Within r2SCAN+rVV10, B/Pt(100) (single adatom) (remark: the saddle lies beneath the surface) is found to have a d_min(adatom–Pt) at the saddle point of the lowest-energy hopping path of 1.95 Å, a h_TS of the easiest hop (zero at the clean surface's outermost atom) of -0.34 Å, a q_Bader at the saddle point of the easiest hop of 1.14 e and an abs(m_s) of the adatom from Hirshfeld partitioning, saddle point of the lowest-barrier hop of 0.00 μ_B.